First-principles data

compound, symmetry, case, lab value, theory, remark, result
PtSb2, P-3m1, "(11-20) surface, 7.9 Å film", -, DFT (PBEsol), -, surface formation energy 0.97 J m-2
TiGe2, -, "(001) film, about 11 Å thick, with Nb for the outermost Ti", -, DFT-LDA, -, electronic DOS in a window of about ±0.2 eV centered on the Fermi energy 0.828 states/eV per atom
BiRuY, "F-43m, No. 216", -, -, DFT (PBE), -, lattice constant a 6.667 Å
Ag3LiI4, "P-43m, No. 215", "Pd_Li, site fraction 1/4", -, HSE03, -, calculated maximum gap around the Fermi energy 1.337 eV; calculated occupied-unoccupied gap 0.775 eV; maximum local spin moment 0.633 Bohr magnetons
beta-Ge3N4, P63/m, "neutral N vacancy (site 2 of 2), 28-atom cell, N-rich", -, PBE+D3, doubtful: it includes the strain energy of another functional's geometry, ΔE_f 2.52 eV
Mg3Cd3Zn6Se8S4, Cm, -, -, DFT (PBEsol), -, D_calc 4.586 g/cm^3; average nearest-neighbor distance 2.415 Å; lattice constant a 6.999 Å; lattice parameter b 12.13 Å; unit cell dimension c 13.32 Å; conventional-cell β 90.03 deg
zincblende zinc telluride, -, -, static permittivity = 9.67 (sphalerite), r2SCAN meta-GGA, -, ε(0) 10.5
NiCoSi2As2(11-20), "R3m, No. 160", 6.1 Å thick film, -, DFT-LDA, doubtful: it includes the strain energy of another functional's geometry, surface formation energy 1.08 J m-2